Relaxed structures from a DFT study of interstitial O at the (10-11) twin boundary in WC-type TaN

They can include metastable forms and reference structures, such as a clean host or a free molecule. Learned potentials proposed many of the starting structures, and made any amorphous part.

A slab (128 N and 128 Ta atoms, net moment 5.5 μB), relaxed in r2SCAN with the first 32 atoms held:
256
Lattice="5.873 7.6913 0 -5.873 7.6913 0 0 0 42.07" pbc="T T F"
Ta -0.737 2.709 19.839
Ta -2.205 6.555 19.839
Ta 0.731 6.555 19.839
Ta 3.668 6.555 19.839
Ta -3.673 10.4 19.839
Ta -0.737 10.4 19.839
Ta 2.2 10.4 19.839
Ta 0.731 14.246 19.839
N -2.205 4.245 19.977
N 0.731 4.245 19.977
N -3.673 8.09 19.977
N -0.737 8.091 19.977
N 2.2 8.091 19.977
N 5.136 8.091 19.977
N -2.205 11.936 19.977
N 0.731 11.936 19.977
Ta -2.205 4.773 21.974
Ta 0.731 4.772 21.974
Ta -3.673 8.618 21.974
Ta -0.737 8.618 21.974
Ta 2.2 8.618 21.974
Ta 5.136 8.618 21.974
Ta -2.205 12.463 21.974
Ta 0.731 12.464 21.974
N -0.737 3.066 22.296
N 2.2 3.066 22.296
N -5.142 6.912 22.296
N -2.205 6.911 22.296
N 0.731 6.911 22.296
N 3.668 6.912 22.296
N -0.737 10.757 22.296
N 2.2 10.757 22.296
Ta -0.713 2.929 6.491
Ta 2.175 2.929 6.491
Ta -5.142 6.795 6.495
Ta -2.206 6.789 6.501
Ta 0.731 6.783 6.502
Ta 3.667 6.789 6.501
Ta -0.738 10.629 6.498
Ta 2.2 10.629 6.498
N -2.205 4.615 6.805
N 0.731 4.612 6.828
N -3.674 8.456 6.823
N -0.737 8.46 6.815
N 2.199 8.46 6.815
N 5.135 8.456 6.823
N -2.206 12.307 6.805
N 0.731 12.306 6.809
Ta -3.675 5.095 8.346
Ta -0.738 5.092 8.349
Ta 2.2 5.092 8.349
Ta -0.737 12.786 8.346
Ta 0.731 1.245 8.355
Ta -2.206 8.94 8.352
Ta 0.731 8.94 8.351
Ta 3.668 8.94 8.352
N -0.735 2.899 8.649
N 2.196 2.899 8.649
N -5.142 6.742 8.649
N -2.206 6.743 8.648
N 0.731 6.744 8.648
N 3.667 6.743 8.648
N -0.737 10.591 8.645
N 2.199 10.591 8.645
Ta -2.205 3.411 10.265
Ta 0.731 3.411 10.268
Ta -3.674 7.255 10.268
Ta -0.738 7.255 10.267
Ta 2.2 7.255 10.267
Ta 5.136 7.255 10.268
Ta -2.206 11.102 10.265
Ta 0.731 11.102 10.266
N 0.731 1.208 10.583
N -3.674 5.054 10.579
N -0.738 5.054 10.579
N 2.2 5.054 10.579
N -2.205 8.899 10.58
N 0.731 8.9 10.58
N 3.667 8.899 10.58
N -0.737 12.745 10.579
Ta -0.737 1.729 12.171
Ta -2.205 5.574 12.171
Ta 0.731 5.574 12.171
Ta 3.668 5.574 12.171
Ta -3.674 9.42 12.171
Ta -0.737 9.42 12.171
Ta 2.199 9.42 12.171
Ta 0.731 13.265 12.171
N -2.205 3.371 12.488
N 0.731 3.371 12.489
N -3.673 7.216 12.489
N -0.737 7.217 12.488
N 2.199 7.217 12.488
N 5.136 7.216 12.489
N -2.205 11.062 12.488
N 0.731 11.062 12.488
Ta -0.737 3.892 14.08
Ta 2.2 3.892 14.08
Ta -5.142 7.738 14.08
Ta -2.205 7.738 14.08
Ta 0.731 7.738 14.08
Ta 3.668 7.738 14.08
Ta -0.737 11.584 14.08
Ta 2.2 11.584 14.08
N -0.737 1.688 14.396
N -2.205 5.534 14.395
N 0.731 5.534 14.395
N 3.668 5.534 14.395
N -3.673 9.38 14.396
N -0.737 9.38 14.395
N 2.2 9.38 14.395
N 0.731 13.225 14.395
Ta 0.731 2.211 15.987
Ta -3.673 6.057 15.987
Ta -0.737 6.057 15.987
Ta 2.2 6.057 15.987
Ta -2.205 9.902 15.987
Ta 0.731 9.903 15.987
Ta 3.668 9.902 15.987
Ta -0.737 13.748 15.987
N -0.737 3.849 16.304
N 2.2 3.849 16.304
N -5.142 7.695 16.304
N -2.205 7.695 16.304
N 0.731 7.695 16.304
N 3.668 7.695 16.304
N -0.737 11.54 16.304
N 2.2 11.54 16.304
Ta -2.205 4.364 17.898
Ta 0.731 4.364 17.898
Ta -3.673 8.21 17.898
Ta -0.737 8.21 17.898
Ta 2.2 8.21 17.898
Ta 5.136 8.21 17.898
Ta -2.205 12.056 17.898
Ta 0.731 12.056 17.898
N 0.732 2.167 18.231
N -3.673 6.013 18.231
N -0.737 6.013 18.231
N 2.2 6.013 18.231
N -2.205 9.859 18.231
N 0.731 9.859 18.231
N 3.668 9.859 18.23
N -0.737 13.704 18.231
Ta 0.732 2.603 23.875
Ta -3.673 6.449 23.875
Ta -0.737 6.449 23.875
Ta 2.2 6.449 23.875
Ta -2.205 10.295 23.875
Ta 0.731 10.295 23.875
Ta 3.668 10.295 23.875
Ta -0.737 14.14 23.875
N -2.205 4.807 24.223
N 0.731 4.806 24.223
N 3.668 4.806 24.223
N -3.673 8.652 24.223
N -0.737 8.652 24.223
N 2.2 8.652 24.223
N 5.136 8.652 24.223
N 0.731 12.498 24.223
Ta -0.737 4.291 25.799
Ta 2.2 4.291 25.799
Ta -5.141 8.137 25.799
Ta -2.205 8.137 25.799
Ta 0.732 8.137 25.799
Ta 3.668 8.137 25.799
Ta -0.737 11.982 25.799
Ta 2.2 11.982 25.799
N 0.732 2.65 26.114
N -3.673 6.496 26.114
N -0.737 6.496 26.115
N 2.2 6.496 26.114
N -2.205 10.341 26.115
N 0.732 10.341 26.114
N 3.668 10.341 26.114
N -0.737 14.187 26.115
Ta -0.737 2.131 27.705
Ta -2.205 5.976 27.705
Ta 0.732 5.976 27.705
Ta 3.668 5.976 27.705
Ta -3.673 9.822 27.705
Ta -0.737 9.822 27.705
Ta 2.2 9.822 27.705
Ta 0.732 13.667 27.705
N -0.737 4.333 28.024
N 2.2 4.333 28.024
N -5.141 8.179 28.024
N -2.205 8.179 28.024
N 0.732 8.179 28.024
N 3.668 8.179 28.024
N -0.737 12.025 28.024
N 2.2 12.025 28.024
Ta -2.205 3.814 29.615
Ta 0.732 3.814 29.614
Ta -3.673 7.66 29.614
Ta -0.736 7.66 29.614
Ta 2.2 7.66 29.614
Ta 5.137 7.66 29.614
Ta -2.205 11.505 29.615
Ta 0.732 11.505 29.615
N -0.736 2.172 29.932
N -2.205 6.018 29.931
N 0.732 6.017 29.931
N 3.668 6.018 29.931
N -3.673 9.863 29.932
N -0.736 9.863 29.932
N 2.2 9.863 29.932
N 0.732 13.709 29.931
Ta 0.732 1.65 31.523
Ta -3.673 5.494 31.521
Ta -0.736 5.494 31.521
Ta 2.201 5.494 31.521
Ta -2.204 9.341 31.523
Ta 0.732 9.341 31.523
Ta 3.668 9.341 31.523
Ta -0.736 13.186 31.521
N -2.205 3.859 31.838
N 0.733 3.858 31.838
N -3.673 7.706 31.836
N -0.736 7.706 31.835
N 2.201 7.706 31.836
N 5.137 7.706 31.836
N -2.205 11.55 31.838
N 0.733 11.55 31.838
Ta -0.736 3.342 33.441
Ta 2.201 3.343 33.444
Ta -5.14 7.189 33.437
Ta -2.206 7.188 33.436
Ta 0.735 7.188 33.437
Ta 3.668 7.189 33.437
Ta -0.736 11.032 33.441
Ta 2.2 11.035 33.444
N -3.674 5.542 33.748
N -0.736 5.541 33.745
N 2.202 5.542 33.748
N -0.736 13.233 33.745
N 0.734 1.696 33.757
N -2.204 9.385 33.756
N 0.733 9.386 33.757
N 3.667 9.388 33.756
Ta -0.737 1.093 35.318
Ta -2.199 4.953 35.316
Ta 0.729 4.953 35.316
Ta 3.677 4.956 35.318
Ta -3.67 8.791 35.327
Ta -0.735 8.775 35.318
Ta 2.2 8.792 35.327
Ta 0.724 12.647 35.318
N -0.736 3.519 35.574
N 2.203 3.523 35.581
N -5.14 7.346 35.57
N -2.208 7.337 35.567
N 0.738 7.338 35.567
N 3.668 7.345 35.569
N -0.735 11.208 35.567
N 2.2 11.218 35.583
